DFT results

We ran r²SCAN+rVV10 on a sheet of HfNBr in Pmmn (3 layers) and found that its ionization potential (IP) is 6.4 eV.
We ran hybrid DFT (HSE06) on rhombohedral CdMg3S3Se in R3m and found that its theoretical VBM–CBM gap is 3.4 eV.
When an In-on-Si substitution (In_Si) (site 2 of 2) in orthorhombic SiC (carborundum) in Cmc2_1 (25% In doping, +2% biaxial strain in the (11-20) plane) is calculated with DFT (r2SCAN) (remark: doubtful), the theoretical largest energy gap near the Fermi level is 0.727 eV. In the lab, undoped SiC (2H) shows a band gap of 3.33 eV (low temperature).
When a neutral Zr vacancy in ZrTa2C3 in P-3m1 (24-atom cell) is calculated with DFT-PBE, the near-Fermi-level density of states (DOS, window half-width ≈ 0.4 eV) is 0.253 states/eV per atom.